Calculations on a neutral copper interstitial defect in wurtzite aluminium arsenide [P63mc, #186] (36-atom cell) with PBEsol yield a largest shift of a host atom of 0.074 Å.

Calculations on a neutral hydrogen interstitial defect in ordered In0.25Ga0.75P [R3m, #160] (32-atom cell) with PBE yield a largest shift of a host atom of 0.648 Å.

Calculations on a neutral lithium interstitial defect in C2SiTa [R3m, #160] (28-atom cell) with r2SCAN yield a largest shift of a host atom of 0.634 Å.

Calculations on a neutral hydrogen interstitial defect in Fe2O3 (diiron trioxide) [R-3c, #167] (40-atom cell) with PBE yield a largest shift of a host atom of 0.195 Å.

With PBEsol, we obtain for neutral interstitial germanium in Ge3Ti5 [P63/mcm, #193] (32-atom cell) a largest shift of a host atom of 0.159 Å.

Calculations on neutral interstitial nickel in CoNi3Si8 [Pmmm, #47] (24-atom cell) with r2SCAN yield a largest shift of a host atom of 0.095 Å.

With PBE, we obtain for neutral interstitial arsenic in ordered Ga1.5Al0.5NAs [P3m1, #156] (32-atom cell) a largest shift of a host atom of 1.127 Å.

With PBE, we obtain for neutral interstitial tin in AgSn2 [Fm-3m, #225] (24-atom cell) a largest shift of a host atom of 3.378 Å.

Calculations on a neutral lithium interstitial defect in AlB4NSb4 [Cm, #8] (30-atom cell) with r2SCAN yield a largest shift of a host atom of 0.853 Å.

With PBE, we obtain for neutral interstitial selenium in RuSeTe [Pmn21, #31] (24-atom cell) a largest shift of a host atom of 1.231 Å.

With PBEsol, we obtain for neutral interstitial cobalt in CaF2-type cobalt disilicide (24-atom cell) a largest shift of a host atom of 0.092 Å.

With r2SCAN, we obtain for a neutral aluminum-on-boron antisite in AlBMo MAB phase (30-atom cell) a largest shift of a host atom of 0.176 Å.

Calculations on a neutral hydrogen interstitial defect in C49-titanium disilicide (30-atom cell) with PBEsol yield a largest shift of a host atom of 0.159 Å.

With PBE, we obtain for neutral interstitial bromine in ordered AgBr0.75Cl0.25 [Pm-3m, #221] (32-atom cell) a largest shift of a host atom of 0.967 Å.

With PBEsol, we obtain for a neutral copper interstitial defect in ordered Sn0.125Si0.875 [Cmm2, #35] (24-atom cell) a largest shift of a host atom of 0.335 Å.

With PBE, we obtain for a neutral oxygen interstitial defect in Si (elemental silicon) [I41/amd, #141] (under +1% of biaxial strain in the (001) plane, 32-atom cell) a largest shift of a host atom of 0.413 Å.

With PBEsol, we obtain for a neutral hydrogen interstitial defect in ordered In0.75Ga0.25N [P3m1, #156] (32-atom cell) a largest shift of a host atom of 0.555 Å.

Calculations on a neutral hafnium vacancy (site 2 of 3) in ordered Hf1.5Zr0.5Mo0.5W0.5N3 [R3, #146] (48-atom cell) with r2SCAN (remark: doubtful: the cell's symmetry or starting geometry may have kept it from a lower structure) yield a largest shift of a host atom of 0.299 Å.

With r²SCAN+D3(BJ), we obtain for a neutral H interstitial in Sb8Se5S7 [Pm] (40-atom cell) a largest shift of a host atom of 0.230 Å.

Calculations on a neutral cadmium vacancy in ordered Cd0.5Zn0.5GeO3 [R3, #146] (40-atom cell) with PBE (remark: doubtful) yield a largest shift of a host atom of 0.600 Å.

Calculations on a neutral fluorine interstitial defect in BeSO4 (anhydrous beryllium sulfate) [I-4, #82] (30-atom cell) with PBEsol yield a largest shift of a host atom of 0.985 Å.

With PBEsol, we obtain for neutral interstitial silicon in Si13Sn [Cm, #8] (42-atom cell) a largest shift of a host atom of 1.286 Å.

With PBEsol, we obtain for a neutral H interstitial in hexagonal-diamond Ge [P63/mmc] (36-atom cell) a largest shift of a host atom of 0.450 Å.

Calculations on a neutral H interstitial in Au3Cu3Sn2 [Amm2] (32-atom cell) with LDA yield a largest shift of a host atom of 0.539 Å.

Calculations on a neutral O vacancy in rhombohedral BiFeO3 [R3c] (30-atom cell) with PBE yield a largest shift of a host atom of 0.258 Å.

Calculations on a neutral lithium interstitial defect in Cd6S5Se [P3m1, #156] (36-atom cell) with PBEsol yield a largest shift of a host atom of 0.223 Å.

With r2SCAN, we obtain for neutral interstitial carbon in C3Hf2Zr [P-3m1, #164] (24-atom cell) a largest shift of a host atom of 0.306 Å.

With PBEsol, we obtain for neutral interstitial nitrogen in HfN6Zr5 [C2/m, #12] (24-atom cell) a largest shift of a host atom of 0.301 Å.

With PBEsol, we obtain for a neutral oxygen vacancy (site 3 of 6) in ordered Zr0.75Hf0.25O2 [Amm2, #38] (24-atom cell) a largest shift of a host atom of 0.083 Å.

With rVV10, we obtain for a neutral C interstitial in TaNbS4 [P-6m2] (24-atom cell) a largest shift of a host atom of 0.311 Å.

With LDA, we obtain for a neutral C interstitial in Sn3Ge8C [Pm] (24-atom cell) a largest shift of a host atom of 1.288 Å.

With r2SCAN, we obtain for a neutral oxygen interstitial defect in ordered Y2Se0.5S0.5Te2 [Imm2, #44] (30-atom cell) a largest shift of a host atom of 1.996 Å.